First-principles data

Task: estimate the r2SCAN+rVV10 result for the reaction Ru(cymene)(chd) → C16H21Ru* + H* (by C-H scission; Ru(cymene)(chd) = (1,3-cyclohexadiene)(p-cymene)ruthenium) at a full inhibitor layer of aniline (bound by aniline → C6H6N* + ½ H2; 1.9 per nm²), less one molecule per cell, on pristine Ru(0001) (1.57 nm² surface unit cell).
Answer: Bader atomic charge of the Ru atom taking part in the reaction, at the transition state 0.09 e, Bader atomic charge of the C atom taking part in the reaction, at the transition state -0.29 e and Bader atomic charge of the H atom taking part in the reaction, at the transition state -0.04 e